Computed values

Calculations on an In atom (neighbours O at 2.07, 2.10, 2.16 and 2.17 Å; H at 1.78 Å; nearest metal Zn at 3.14 Å; 1.78 Å from the defect) at an O vacancy holding one H (charge +1; as H on metal; the missing O was bonded to 2 In, 1 Ga and 1 Zn; nearest metals In at 2.0 Å, Zn at 2.2 Å, In at 2.8 Å, Ga at 3.3 Å and Ga at 3.5 Å) in amorphous InGaZnO4 generated with a cooling rate of 270 K/ps with HSE06 ΔSCF on r2SCAN geometries (remark: not checked against measurements; a learned potential made the glass; includes a lasting rearrangement of the glass; without the cell's charged background, about 0.2 eV higher per unit of positive charge) yield an In 3d core-level binding energy shift relative to the In average in the defect-free film of 0.01 eV.